Simulation summary

At the DFT-r2SCAN level, wz-GaN:Zn,W with 12.5% Zn and 4.17% W as percentages of all cation sites (unstressed, disorder represented by a single Ga$_{40}$Zn$_6$W$_2$N$_{48}$ quasirandom cell) (remark: not checked against measurements) shows a v$_L$ along c at constant D of 7.43 km/s. At the DFT-HSE06 level, N on O's site in amorphous In-Ga-Zn oxide (In:Ga:Zn = 3:1:1) (at an O site originally bonded to Zn at 1.96 Å, Zn at 2.06 Å, In at 2.08 Å, Zn at 2.14 Å) (remark: a learned potential made the glass; not checked against measurements, and a related check on crystals missed; one site in one model) shows a transition level (+1/−1) above E$_v$ of 2.10 eV. According to optB88-vdW//r2SCAN+rVV10, dicarbonyl(cyclopentadienyl)(ethyl)ruthenium adsorbed on a full inhibitor layer of (dimethylamino)trimethylsilane (bound by SiMe3(NMe2) + H* → SiC3H9* + C2H7N; 2.8 per nm²), less one molecule per cell, on amorphous SiO$_2$ surface with an OH density of 4.1 nm⁻² (surface cell area 1.45 nm²) (remark: not checked against measurements; one patch of a glass that a learned potential made; the slab has a lower form) has an adsorption energy of the intact molecule, negative when bound of -0.95 eV. According to one-shot HSE06 on r2SCAN+rVV10 orbitals and geometries, a free-standing (001) film of 6 cation layers cut from monoclinic (P21/c) Hf0.5Zr0.5O2 (Hf and Zr in alternate planes, with 2 HCl taken up on each face per 27 Å² cell) (remark: not checked against measurements; sensitive to the arrangement of H; the k-mesh can miss a band edge) has an ionization energy of the surface with the higher vacuum level of 8.81 eV, an ionisation potential referenced to the lower of the two faces' vacuum levels of 8.64 eV, a depth of the conduction band minimum below the higher of the two surface vacuum levels of 4.21 eV, an electron affinity (EA) on the lower-vacuum-level side of 4.05 eV and a calculated energy band gap (counting any surface states) of 4.60 eV. At the DFT-r2SCAN level, a Ge interstitial (Ge$_{i}$) in dititanium nitride [No. 136] (remark: not checked against measurements; a lower, disordered structure isn't counted; it pushes an atom of N off its site) shows an E$_{sol}$(Ge) vs. bulk Ge of 3.57 eV. At the DFT-r2SCAN level, interstitial B paired with Al substituting for Cu in copper [No. 225] (cell with 108 lattice sites, defect–defect distance 4.06 Å, 1 bridging host atom, B 6-fold coordinated to Cu) shows a relaxation volume change ΔV$_{rel}$ on pairing of 0.2 Å3, a maximum displacement d$_{max}$ of the host atoms of 0.17 Å, a Bader charge on Al of 1.76 e, a minimum Al-Cu distance of 2.50 Å, an off-centre shift of aluminum relative to its lattice site of 0.05 Å and a Bader charge on B of -0.25 e. According to r2SCAN+rVV10, an isolated slab with 6 metal-atom layers built from bulk P21/c HfO$_2$ in the (001) orientation (with 2 NH in place of 2 O per face in a 26 Å² surface unit cell) (remark: not checked against measurements) has a surface energy (mean of both faces, relative to the crystal and free NH3 and H2O at 0 K) of 3.27 J m⁻², an energy measured from bulk monoclinic (P21/c) and reservoirs of free NH$_3$ and H$_2$O at 0 K of 896.8 meV per cation and a reaction energy relative to the bare film per O replaced by NH, with NH$_3$ consumed and H$_2$O released (negative if favorable) of 1.018 eV. At the PBE0-D3(BJ)//ωB97X-D3(BJ) level, the gas-phase dissociative electron attachment e⁻ + 1-C4H8 → CH3CH2CHCH⁻ + H (parent molecule: 1-butene) (remark: not checked against measurements) shows a 0 K thermochemical limit for the reaction of 3.98 eV.